DFT results

formula; case; method; remark; ΔEf(q = 0) with the Fermi energy at the VBM [eV]; ΔEf(q = -2) with the Fermi energy at the VBM [eV]; defect formation energy at mid-gap [eV]
m-ZrO₂; Cd_Zr center, optimal growth conditions for doping, Cd at -1.42 eV and Zr at -9.04 eV on a chemical-potential scale where the pure elements are 0; r2SCAN with HSE06 band edges; not checked against measurements; 3.52; 5.87; 0.66